BaCuZnGa₂ [I4̄m2] / r2SCAN / modulus of the copper nuclear quadrupole coupling e²Qq/h 8.20 MHz / maximum copper nuclear quadrupole resonance (NQR) frequency 4.10 MHz / principal component of the electric field gradient at the gallium site 3.51 ×10²¹ V/m² / quadrupole asymmetry parameter for gallium 0.71 / modulus of the gallium nuclear quadrupole coupling e²Qq/h 14.5 MHz / maximum gallium nuclear quadrupole resonance (NQR) frequency 7.83 MHz
RbLiSi₂O₅ [P2₁] / r2SCAN / modulus of the lithium nuclear quadrupole coupling e²Qq/h 0.208 MHz / maximum lithium nuclear quadrupole resonance (NQR) frequency 0.109 MHz
BiScRuO₆ [P3̄1c] / r2SCAN / modulus of the scandium nuclear quadrupole coupling e²Qq/h 8.43 MHz / maximum scandium nuclear quadrupole resonance (NQR) frequency 1.81 MHz / principal component of the electric field gradient at the ruthenium site -0.44 ×10²¹ V/m² / quadrupole asymmetry parameter for ruthenium 0.00 / modulus of the ruthenium nuclear quadrupole coupling e²Qq/h 4.86 MHz / maximum ruthenium nuclear quadrupole resonance (NQR) frequency 1.46 MHz
Na2CuF5 [Imm2] / r2SCAN / modulus of the copper nuclear quadrupole coupling e²Qq/h 45.2 MHz / maximum copper nuclear quadrupole resonance (NQR) frequency 23.1 MHz
CsKCaCl₄ [I4mm] / r2SCAN+rVV10 / modulus of the potassium nuclear quadrupole coupling e²Qq/h 1.05 MHz / maximum potassium nuclear quadrupole resonance (NQR) frequency 0.527 MHz / principal component of the electric field gradient at the calcium site -0.43 ×10²¹ V/m² / quadrupole asymmetry parameter for calcium 0.00 / modulus of the calcium nuclear quadrupole coupling e²Qq/h 0.427 MHz / maximum calcium nuclear quadrupole resonance (NQR) frequency 0.091 MHz
Rb2Sr2NpS6 [C2/m] / r2SCAN+rVV10 / modulus of the strontium nuclear quadrupole coupling e²Qq/h 25.6 MHz / maximum strontium nuclear quadrupole resonance (NQR) frequency 4.26 MHz
AuAlS₂ [C2/c] / r2SCAN+rVV10 / modulus of the sulfur nuclear quadrupole coupling e²Qq/h 9.46 MHz / maximum sulfur nuclear quadrupole resonance (NQR) frequency 5.41 MHz
TaNi2 [I4/mmm] / r2SCAN / modulus of the nickel nuclear quadrupole coupling e²Qq/h 8.99 MHz / maximum nickel nuclear quadrupole resonance (NQR) frequency 4.50 MHz
ScIrGe [P4/nmm] / r2SCAN / modulus of the germanium nuclear quadrupole coupling e²Qq/h 26.2 MHz / maximum germanium nuclear quadrupole resonance (NQR) frequency 4.37 MHz
NaCo₂F₆ [C2/m] / r2SCAN+U / modulus of the cobalt nuclear quadrupole coupling e²Qq/h 110 MHz / maximum cobalt nuclear quadrupole resonance (NQR) frequency 21.9 MHz
Sr₂CoMoO₆ [Fm3̄m] / r2SCAN+U / modulus of the cobalt nuclear quadrupole coupling e²Qq/h 109 MHz / maximum cobalt nuclear quadrupole resonance (NQR) frequency 23.3 MHz / principal component of the electric field gradient at the molybdenum site 0.078 ×10²¹ V/m² / quadrupole asymmetry parameter for molybdenum 0.86 / modulus of the molybdenum nuclear quadrupole coupling e²Qq/h 0.042 MHz / maximum molybdenum nuclear quadrupole resonance (NQR) frequency 0.011 MHz
La₄N₂BrCl [P6̄m2] / r2SCAN / modulus of the bromine nuclear quadrupole coupling e²Qq/h 67.6 MHz / maximum bromine nuclear quadrupole resonance (NQR) frequency 33.8 MHz / principal component of the electric field gradient at the chlorine site 2.40 ×10²¹ V/m² / quadrupole asymmetry parameter for chlorine 0.00 / modulus of the chlorine nuclear quadrupole coupling e²Qq/h 4.75 MHz / maximum chlorine nuclear quadrupole resonance (NQR) frequency 2.38 MHz
KLiInF₅ [C2/c] / r2SCAN / modulus of the lithium nuclear quadrupole coupling e²Qq/h 0.031 MHz / maximum lithium nuclear quadrupole resonance (NQR) frequency 0.016 MHz / principal component of the electric field gradient at the indium site 5.69 ×10²¹ V/m² / quadrupole asymmetry parameter for indium 0.37 / modulus of the indium nuclear quadrupole coupling e²Qq/h 106 MHz / maximum indium nuclear quadrupole resonance (NQR) frequency 17.5 MHz
Au₂InGeTe₄ [I4̄] / r2SCAN+rVV10 / modulus of the germanium nuclear quadrupole coupling e²Qq/h 1.95 MHz / maximum germanium nuclear quadrupole resonance (NQR) frequency 0.325 MHz / principal component of the electric field gradient at the tellurium site -18.8 ×10²¹ V/m² / quadrupole asymmetry parameter for tellurium 0.92
MgZn₂F₆ [P4₂/mnm] / r2SCAN / modulus of the zinc nuclear quadrupole coupling e²Qq/h 6.33 MHz / maximum zinc nuclear quadrupole resonance (NQR) frequency 1.90 MHz
Sr2CaAl2Ge2 [Immm] / r2SCAN / modulus of the calcium nuclear quadrupole coupling e²Qq/h 1.69 MHz / maximum calcium nuclear quadrupole resonance (NQR) frequency 0.356 MHz / principal component of the electric field gradient at the aluminum site -1.58 ×10²¹ V/m² / quadrupole asymmetry parameter for aluminum 0.52 / modulus of the aluminum nuclear quadrupole coupling e²Qq/h 5.62 MHz / maximum aluminum nuclear quadrupole resonance (NQR) frequency 1.61 MHz